DFT results

## L12 LuAl3 (No. 221)
HSE06 results
remark: not checked against measurements
ballistic-limit conductance per cross-sectional area, current crossing the (001) plane: 0.577 ×10¹⁵ S/m²
ballistic-limit conductance per cross-sectional area, current crossing the (110) plane: 0.571 ×10¹⁵ S/m²
ballistic-limit conductance per cross-sectional area, current crossing the (111) plane: 0.546 ×10¹⁵ S/m²
direction-averaged specific Sharvin conductance: 0.568 ×10¹⁵ S/m²

## Ti2AlC MAX phase (P63/mmc)
RPBE results
remark: not checked against measurements
ballistic-limit conductance per cross-sectional area, current crossing the (0001) plane: 0.172 ×10¹⁵ S/m²
ballistic-limit conductance per cross-sectional area, current crossing the (10-10) plane: 0.524 ×10¹⁵ S/m²
ballistic-limit conductance per cross-sectional area, current crossing the (11-20) plane: 0.500 ×10¹⁵ S/m²
ballistic-limit conductance per cross-sectional area, current crossing the (10-11) plane: 0.520 ×10¹⁵ S/m²
direction-averaged specific Sharvin conductance: 0.435 ×10¹⁵ S/m²

## trigonal Al2YSi2 (No. 164), r2SCAN structure
LAK results
ballistic-limit conductance per cross-sectional area, current crossing the (0001) plane: 0.143 ×10¹⁵ S/m²
ballistic-limit conductance per cross-sectional area, current crossing the (10-10) plane: 0.520 ×10¹⁵ S/m²
ballistic-limit conductance per cross-sectional area, current crossing the (11-20) plane: 0.525 ×10¹⁵ S/m²
ballistic-limit conductance per cross-sectional area, current crossing the (10-11) plane: 0.461 ×10¹⁵ S/m²

## HfPdSi (Pnma), r2SCAN structure, axes b < a < c
r2SCAN results
remark: its Fermi surface is small, so slight doping could change this greatly
ballistic-limit conductance per cross-sectional area, current crossing the (001) plane: 0.0374 ×10¹⁵ S/m²
ballistic-limit conductance per cross-sectional area, current crossing the (100) plane: 0.0416 ×10¹⁵ S/m²
ballistic-limit conductance per cross-sectional area, current crossing the (010) plane: 0.0537 ×10¹⁵ S/m²
ballistic-limit conductance per cross-sectional area, current crossing the (110) plane: 0.0522 ×10¹⁵ S/m²
ballistic-limit conductance per cross-sectional area, current crossing the (101) plane: 0.0393 ×10¹⁵ S/m²
ballistic-limit conductance per cross-sectional area, current crossing the (011) plane: 0.0509 ×10¹⁵ S/m²

## B2 OsSi
HSE06 results
remark: not checked against measurements
ballistic-limit conductance per cross-sectional area, current crossing the (001) plane: 0.461 ×10¹⁵ S/m²
ballistic-limit conductance per cross-sectional area, current crossing the (110) plane: 0.484 ×10¹⁵ S/m²
ballistic-limit conductance per cross-sectional area, current crossing the (111) plane: 0.497 ×10¹⁵ S/m²
direction-averaged specific Sharvin conductance: 0.483 ×10¹⁵ S/m²

## LiPt2 (Fd-3m), r2SCAN structure
r2SCAN results
ballistic-limit conductance per cross-sectional area, current crossing the (001) plane: 0.599 ×10¹⁵ S/m²
ballistic-limit conductance per cross-sectional area, current crossing the (110) plane: 0.598 ×10¹⁵ S/m²
ballistic-limit conductance per cross-sectional area, current crossing the (111) plane: 0.551 ×10¹⁵ S/m²

## tetragonal PtCaAs (No. 109), r2SCAN structure
r2SCAN+SOC results
ballistic-limit conductance per cross-sectional area, current crossing the (001) plane: 0.169 ×10¹⁵ S/m²
ballistic-limit conductance per cross-sectional area, current crossing the (100) plane: 0.320 ×10¹⁵ S/m²
ballistic-limit conductance per cross-sectional area, current crossing the (110) plane: 0.365 ×10¹⁵ S/m²
ballistic-limit conductance per cross-sectional area, current crossing the (101) plane: 0.320 ×10¹⁵ S/m²
ballistic-limit conductance per cross-sectional area, current crossing the (111) plane: 0.365 ×10¹⁵ S/m²

## β-Bi2Pd, r2SCAN structure
LAK results
remark: without dispersion, so weakly bound layers or chains may lie too far apart; the lattice has imaginary phonons at 295 K in one or more functionals
ballistic-limit conductance per cross-sectional area, current crossing the (001) plane: 0.521 ×10¹⁵ S/m²
ballistic-limit conductance per cross-sectional area, current crossing the (100) plane: 0.600 ×10¹⁵ S/m²
ballistic-limit conductance per cross-sectional area, current crossing the (110) plane: 0.644 ×10¹⁵ S/m²
ballistic-limit conductance per cross-sectional area, current crossing the (101) plane: 0.606 ×10¹⁵ S/m²
ballistic-limit conductance per cross-sectional area, current crossing the (111) plane: 0.643 ×10¹⁵ S/m²

## hexagonal PtBa (No. 194), r2SCAN structure
r2SCAN+SOC results
ballistic-limit conductance per cross-sectional area, current crossing the (0001) plane: 0.128 ×10¹⁵ S/m²
ballistic-limit conductance per cross-sectional area, current crossing the (10-10) plane: 0.130 ×10¹⁵ S/m²
ballistic-limit conductance per cross-sectional area, current crossing the (11-20) plane: 0.130 ×10¹⁵ S/m²
ballistic-limit conductance per cross-sectional area, current crossing the (10-11) plane: 0.141 ×10¹⁵ S/m²

## cubic CaLi2 (No. 227), r2SCAN structure
LAK results
ballistic-limit conductance per cross-sectional area, current crossing the (001) plane: 0.675 ×10¹⁵ S/m²
ballistic-limit conductance per cross-sectional area, current crossing the (110) plane: 0.676 ×10¹⁵ S/m²
ballistic-limit conductance per cross-sectional area, current crossing the (111) plane: 0.663 ×10¹⁵ S/m²

## BaNi2P4 (Immm), r2SCAN structure, axes a < b < c
r2SCAN+SOC results
ballistic-limit conductance per cross-sectional area, current crossing the (001) plane: 0.261 ×10¹⁵ S/m²
ballistic-limit conductance per cross-sectional area, current crossing the (100) plane: 0.271 ×10¹⁵ S/m²
ballistic-limit conductance per cross-sectional area, current crossing the (010) plane: 0.375 ×10¹⁵ S/m²
ballistic-limit conductance per cross-sectional area, current crossing the (110) plane: 0.330 ×10¹⁵ S/m²
ballistic-limit conductance per cross-sectional area, current crossing the (101) plane: 0.297 ×10¹⁵ S/m²
ballistic-limit conductance per cross-sectional area, current crossing the (011) plane: 0.368 ×10¹⁵ S/m²

## Lu3BC3 (Cmcm), r2SCAN structure, axes a < b < c
PBEsol results
ballistic-limit conductance per cross-sectional area, current crossing the (111) plane: 0.180 ×10¹⁵ S/m²

## orthorhombic Ru3La2Ge5 (No. 72), r2SCAN structure, axes c < a < b
PBEsol results
ballistic-limit conductance per cross-sectional area, current crossing the (001) plane: 0.121 ×10¹⁵ S/m²
ballistic-limit conductance per cross-sectional area, current crossing the (100) plane: 0.0987 ×10¹⁵ S/m²
ballistic-limit conductance per cross-sectional area, current crossing the (010) plane: 0.0746 ×10¹⁵ S/m²
ballistic-limit conductance per cross-sectional area, current crossing the (110) plane: 0.0946 ×10¹⁵ S/m²
ballistic-limit conductance per cross-sectional area, current crossing the (101) plane: 0.122 ×10¹⁵ S/m²
ballistic-limit conductance per cross-sectional area, current crossing the (011) plane: 0.115 ×10¹⁵ S/m²

## Chevrel-type Mo6CdS8, r2SCAN structure
HSE06 results
ballistic-limit conductance per cross-sectional area, current crossing the (0001) plane: 0.223 ×10¹⁵ S/m²
ballistic-limit conductance per cross-sectional area, current crossing the (10-10) plane: 0.217 ×10¹⁵ S/m²
ballistic-limit conductance per cross-sectional area, current crossing the (11-20) plane: 0.218 ×10¹⁵ S/m²
ballistic-limit conductance per cross-sectional area, current crossing the (10-11) plane: 0.231 ×10¹⁵ S/m²

## orthorhombic GaK (No. 62), r2SCAN structure, axes b < c < a
LAK results
ballistic-limit conductance per cross-sectional area, current crossing the (001) plane: 0.0433 ×10¹⁵ S/m²
ballistic-limit conductance per cross-sectional area, current crossing the (100) plane: 0.0377 ×10¹⁵ S/m²
ballistic-limit conductance per cross-sectional area, current crossing the (010) plane: 0.257 ×10¹⁵ S/m²
ballistic-limit conductance per cross-sectional area, current crossing the (110) plane: 0.235 ×10¹⁵ S/m²
ballistic-limit conductance per cross-sectional area, current crossing the (101) plane: 0.0441 ×10¹⁵ S/m²
ballistic-limit conductance per cross-sectional area, current crossing the (011) plane: 0.211 ×10¹⁵ S/m²

## orthorhombic Ga3PdSr (No. 63), r2SCAN structure, axes c < a < b
r2SCAN+SOC results
ballistic-limit conductance per cross-sectional area, current crossing the (111) plane: 0.363 ×10¹⁵ S/m²